Calculated properties

Compound & Space group & Case & Method & Remark & Result \\
\hline
Rh$_{6}$PtGa & No. 12 & point defect Ga$_{Rh}$[0] (next to 2 Ga, 2 Pt and 8 Rh), relative to the pure elements, supercell of 32 atoms & HSE & doubtful: it includes the strain energy of another functional's geometry & ΔE$_{f}$ -1.43 eV \\
TiCuAl$_{2}$ & No. 166 & (11$\bar{2}$0) facet, 4.2 Å thin film & r²SCAN & - & surface formation energy 1.40 J/m² \\
Mn$_{3}$P & No. 63 & (001) facet, 8.6 Å thin film & GGA-PBEsol & not the ground state; doubtful & magnetic moment per atom 0.93 Bohr magnetons per atom \\
Sr2Pd4PSb3 & P-4m2 & Te substituting for P, 1 in 4 & r²SCAN & - & ΔE$_{sub}$ -0.42 eV \\
RbLaSe$_{2}$ & No. 166 & (11$\bar{2}$0) facet, 17.6 Å thin film & PET-OMat-S+D3(BJ) (machine-learned potential) & - & surface formation energy 0.68 J/m² \\
IrCo$_{3}$Te$_{8}$ & No. 12 & 2D sheet, N = 2 layers & rVV10 & - & work function 4.95 eV \\
ordered Sn$_{0.5}$Ge$_{0.5}$Sb$_{2}$Te$_{4}$ & No. 12 & - & HSE06@PBE & - & computed band gap 0.51 eV \\
HfCu$_{2}$ & No. 191 & - & r²SCAN & - & density of states N(E) averaged over approximately E$_{F}$ ± 0.2 eV 0.446 states/eV per atom; avg. Fermi velocity v$_{F}$ 4.853 10⁵ m/s \\
Ta$_{2}$PtAl$_{3}$ & No. 194 & - & PET-OMat-S (machine-learned potential) & - & volume 15.6 Å³ per atom \\
Cs2NaTiBr6 & - & (110) film, about 8 Å thick, with I for the outermost Br & HSE & - & computed band gap 2.41 eV \\
Hf$_{2}$NbSnS$_{8}$ & No. 10 & 2D sheet, 1-layer & r2SCAN+D3(BJ)-ATM+SOC & - & density of states N(E) averaged over approximately E$_{F}$ ± 0.2 eV 0.264 states/eV per atom \\
ScPdAuAg & I-4m2 & - & GGA-PBEsol & - & density of states N(E) averaged over approximately E$_{F}$ ± 0.2 eV 0.374 states/eV per atom; avg. Fermi velocity v$_{F}$ 5.232 10⁵ m/s; isotropic shear modulus μ (Hill approximation) 56.85 GPa; E$_{Hill}$ 150.8 GPa; elastic tensor component C$_{11}$ 186.2 GPa; elastic tensor component C$_{12}$ 124.0 GPa \\
Ag3CuAl3 & I4mm & (110) surface, 6.3 Å film & r²SCAN & doubtful & density of states N(E) averaged over approximately E$_{F}$ ± 0.2 eV 0.310 states/eV per atom \\
MgTiN2 & R-3m & (11-20) surface, 13.5 Å film & LDA & - & IP 4.34 eV \\
SrTiPt$_{2}$Al & No. 119 & point defect Al$_{Ti}$[0], 25-site supercell & HSE & - & density of states N(E) averaged over approximately E$_{F}$ ± 0.4 eV 0.586 states/eV per atom \\
ordered ZnS$_{0.4}$Se$_{0.2}$Te$_{0.4}$ & No. 119 & (100) facet, 6.1 Å thin film & GGA-PBEsol & - & surface formation energy 0.41 J/m² \\
La$_{2}$Ag$_{4}$ZnAl$_{3}$ & No. 21 & point defect La$_{Al}$[0] (5-fold site), relative to the pure elements, supercell of 30 atoms & HSE & doubtful: it includes the strain energy of another functional's geometry & ΔE$_{f}$ 1.83 eV \\
KSrBi & - & (10$\bar{1}$0) thin film, about 10 Å thick, with phosphorus in place of the outermost bismuth & GGA-PBEsol & - & work function 3.19 eV \\
Ba₃SSeTe & P2/m & - & r²SCAN & - & lattice parameter along the a axis 8.219 Å; unit-cell edge length b 4.743 Å; c-axis length 11.65 Å; volumetric mass density 4.760 g/cm3; mean nearest-neighbour (NN) spacing 3.318 Å; conventional-cell β 90.00 deg \\
Fe$_{2}$AlB$_{2}$ & No. 127 & (101) facet, 8.8 Å thin film & PET-OMat-S (machine-learned potential) & - & surface formation energy 2.33 J/m² \\
Ca$_{3}$Pd$_{2}$Ag$_{7}$ & No. 12 & point defect H$_{i}$[0], 36-site supercell & HSE & - & density of states N(E) averaged over approximately E$_{F}$ ± 0.4 eV 0.319 states/eV per atom \\
ζ′-Au$_{5}$Sn & - & point defect Ir$_{Au}$ (next to 10 Au and 2 Sn), 1-in-20 replacement & HSE & doubtful & density of states N(E) averaged over approximately E$_{F}$ ± 0.4 eV 0.292 states/eV per atom \\
HP2-SiS$_{2}$ & - & point defect Ir$_{Si}$ (site 1 of 3), 1-in-12 replacement & OFR2 & doubtful: it includes the strain energy of another functional's geometry & ΔE$_{sub}$ 3.07 eV \\
ThPdPb & F-43m & Co substituting for Pd, 1 in 8 & MACE-MPA-0 (machine-learned potential) & - & ΔE$_{sub}$ 1.38 eV \\